Within HSE06 ΔSCF on r2SCAN+rVV10 geometries, a surface Zr atom (bonded to 6 O, and to N of the adsorbate; 1.1 Å below the adsorbate-free surface's top heavy atom) beside intact adsorbed Hf(NMe2)4 on hydroxylated m-ZrO2(-111) at a bridging OH coverage of 4.5 nm⁻² (θ = 0.75 nm⁻²) (remark: its lab check passed, but had no case like this; a bond of the surface opens; less sure for a transition metal in a compound) is found to have a XPS chemical shift of Zr 3d5/2 from the substrate component of 0.27 eV.